First-principles data

A Cl atom (bonded to O of the surface) of reacted Cl2 (split into Cl (on O) and Cl (on Al)) on clean α-Al₂O₃(0001) surface (adsorbed at an areal density of 0.73/nm²) was studied in r2SCAN on r2SCAN+rVV10 geometries (remark: other products may be lower), where its Cl Bader charge (ground state) equals 0.28 e.

The reaction O-H* + RuO4 → O-RuO3(OH)* at a full inhibitor layer of octylphosphonic acid (bound by OctPO3H2 + OH* → PC8H18O3* + H2O; 4.1 per nm²), less one molecule per cell, on amorphous SiO₂ with 4.1 OH/nm² (supercell area of 1.45 nm²) was studied in rev-vdW-DF2//r2SCAN+rVV10 (remark: not checked against measurements; an unconfirmed saddle; one patch of a glass that a learned potential made; the reference layer relaxed to a lower form; the slab has a lower form), where its apparent barrier (transition state vs. separated reactants) equals 1.07 eV, its E_a from the adsorbed state equals 1.54 eV and its TS energy on the inhibited surface relative to that on the uninhibited surface, each at its best site equals 0.36 eV.